Calculated properties

At the PBE+rVV10L level, a sheet of Bi2Se2Te (two layers, parallel, Se over Se) shows a calculated smallest direct gap of 1.018 eV. At the HSE06@PBE level, a nanosheet of InS shows a calculated smallest direct gap of 2.755 eV.